We ran GAM on Fe4Ge3SiY2 (space group Amm2, orthorhombic) (remark: doubtful: it relaxed to a cell whose proportions differ from the given one's by over 8%) and found that its volume is 16.2 Å³/atom.
We ran rev-vdW-DF2 on Pb4SSe2Te (space group Pmm2, orthorhombic) and found that its volume is 31.5 Å³/atom.
When MoPZr (space group P-62m, hexagonal) is calculated with HSE06, the volume is 15.7 Å³/atom.
We ran LAK on In2NP (space group P3m1, trigonal) (+0.75% biaxial strain in the (0001) plane) and found that its volume is 21.4 Å³/atom.
When Ca8SnGeP2 (space group I4/mmm) (at 2 GPa) is calculated with HSE06, the volume is 28.6 Å³/atom.
When HfSe9Sn4Te (space group P3m1, trigonal) is calculated with optB88-vdW, the volume is 27.6 Å³/atom.
We ran HSE06 on Ca2N2Se (space group C2/c, monoclinic) (remark: doubtful: it relaxed to a cell whose proportions differ from the given one's by over 8%) and found that its volume is 19.6 Å³/atom.
When InGa2Al2P5 (space group I-4m2) is calculated with r2SCAN+D3(BJ)-ATM+SOC, the volume is 21.2 Å³/atom.
When AgAu4In (space group C2/m, monoclinic) is calculated with HSE06, the volume is 18.2 Å³/atom.
We ran r²SCAN on Cd4S3SeTe2Zn2 (space group C2, monoclinic) and found that its volume is 26.7 Å³/atom.
We ran GFN1-xTB (tight binding) on B7N4P3 (space group I-4m2, tetragonal) and found that its volume is 8.3 Å³/atom.
We ran HSE06 on Cu3Sn4 (space group C2/m, monoclinic) and found that its volume is 20.0 Å³/atom.
We ran PBEsol on Ge3Si8Sn (space group P3m1, trigonal) and found that its volume is 21.7 Å³/atom.
When AlB4Re (space group P6/mmm, hexagonal) is calculated with HSE06, the volume is 8.4 Å³/atom.
When MgSe3Si (space group R-3, rhombohedral) is calculated with MS-PBEl, the volume is 21.5 Å³/atom.
We ran r²SCAN on YLi4Ag (space group F-43m) and found that its volume is 18.8 Å³/atom.